Calculated properties

When Ge1 Nb1 Si5 Ta2 in C2, monoclinic is calculated with rVV10, the density of states within about 0.2 eV of the Fermi energy is 0.365 states/eV per atom.
When HfSeH2 in R3m (-0.75% biaxial strain in the (0001) plane) is calculated with HSE06 hybrid DFT, the lowest optical phonon frequency at Γ (imaginary shown as negative) is 175.8 cm^-1.
We ran PBEsol+SOC on Fe3PbGe2 in P-6m2 and found that its density of states within about 0.2 eV of the Fermi energy is 0.936 states/eV per atom, its largest local spin magnetic moment μ_spin is 2.091 μB and its magnitude of the largest atomic orbital magnetic moment is 0.059 μB.
When Zr2TiPt in P4/mmm is calculated with DFT (PBEsol), the incompressibility is 141 GPa.
When Al4 As2 Ga1 N3 in C2, monoclinic is calculated with PET-OMAD-S (machine-learned potential), the mean atomic volume is 14.5 Å³/atom.
When Cd1 Mg1 Pb2 Sb4 in I-4, tetragonal is calculated with DFT (PBEsol), the lowest optical phonon frequency at Γ (imaginary shown as negative) is 25.82 cm^-1.
We ran DFT-LDA on BaScCuTe3 in Cmcm and found that its mean atomic volume is 27.1 Å³/atom.
When O1 S7 Si4 in P1, triclinic is calculated with DFT (PBEsol), the mean atomic volume is 20.9 Å³/atom.
We ran r2SCAN meta-GGA on MnCo2AgN in P4/mmm and found that its density of states within about 0.2 eV of the Fermi energy is 0.539 states/eV per atom, its spin polarization near the Fermi level is -63.47 % and its largest local spin magnetic moment μ_spin is 3.392 μB.
When Al1 Ba1 Ga3 O8 Sr1 in P3, trigonal is calculated with DFT (PBEsol), the mean clamped-ion dielectric constant is 3.436, the long-wavelength refractive index n∞ averaged over polarisation directions is 1.853 and the linear birefringence (e-ray index minus o-ray index) is -0.062.
We ran r2SCAN meta-GGA on TaV2MoO6 in R3 (at 5 GPa) (remark: doubtful) and found that its calculated bandgap is 0.74 eV.
We ran HSE06 hybrid DFT on ordered Mg0.5Cd0.5Te in P-4m2, tetragonal (at 0.5 GPa) and found that its mean atomic volume is 34.0 Å³/atom.